| Crystal | System | Method | Elastic strain energy [meV per atom] | Average in-plane stress (tensile positive) [N/m] |
|---|---|---|---|---|
| ordered Sn0.5Ge0.5Se2 | 2D sheet, under an in-plane biaxial strain of -2.4% | PET-OMAD-S (machine-learned potential) | 12.78 | -2.272 |